Computed values

* amorphous-phase ZrSiO$_4$, reaction Si-O + H2 → Si-H + H-O of one molecule with one Si-O bond, for cleavage of one typical Si–O bond of length 1.67 Å, Si center bound to 4 O, departing O bound to 1 Si and 2 Zr, angles at O of 126° and 129° to the bond: r2SCAN+rVV10 (remark: a learned potential made the glass) zero-point correction to the energy of the molecule beside the bond before it reacts (relative to the free gas and the empty glass) 0.16 eV, zero-point correction to the transition-state energy (relative to the free gas and the empty glass) 0.15 eV, zero-point correction to the reaction energy (from the free gas and the empty glass) 0.26 eV